Computed values

Within r2SCAN+U, NiSeO₂ (P1, no. 1) is found to have a bulk elastic modulus of 45 GPa.